Q: What does ωB97M-V/SMD//B3LYP-D4 with no outer waters give for Ti(H₂PO₄)(H₂O)₅²⁺ (aq) (octahedral, doublet, ligand bound by 1 phosphoryl O, protonated at phosphoryl O ×2; ligand, in any protonation state: phosphate)?
A: The Wiberg bond order between Ti and the ligand's phosphoryl O is 0.71, the lowest Ti–OH2 Wiberg bond index is 0.33 and the maximum titanium–water bond order (Wiberg) is 0.41.